The reaction O-H* + MoO2Cl2 → O-MoO2Cl* + HCl at a full inhibitor layer of butyltrihydroxysilane (bound by Si(nBu)(OH)3 + H* → SiC4H11O2* + H2O; 2.8 per nm²) on a-SiO<sub>2</sub> with a surface OH coverage of 4.1 per nm² (1.45 nm² cell) was studied in r²SCAN+rVV10 (remark: an unconfirmed saddle; one patch of a glass that a learned potential made; the slab has a lower form), where its reacting H-Cl distance at the transition state equals 1.44 Å, its reacting Mo-O distance at the transition state equals 2.10 Å, its reacting O-H distance at the transition state equals 1.36 Å and its reacting Mo-Cl distance at the transition state equals 2.84 Å.
Within r²SCAN+rVV10, the reaction O-H* + MoO2Cl2 → O-MoO2Cl* + HCl at a full inhibitor layer of bis(dimethylamino)dimethylsilane (bound by SiMe2(NMe2)2 + H* → SiC4H12N* + C2H7N; 1.8 per nm²) on a-Al<sub>2</sub>O<sub>3</sub> with a surface OH coverage of 7.2 per nm² (1.11 nm² cell) (remark: one patch of a glass that a learned potential made; the slab has a lower form) is found to have a reacting H-Cl distance at the transition state of 1.47 Å, a reacting Mo-O distance at the transition state of 1.90 Å, a reacting O-H distance at the transition state of 1.29 Å and a reacting Mo-Cl distance at the transition state of 3.05 Å.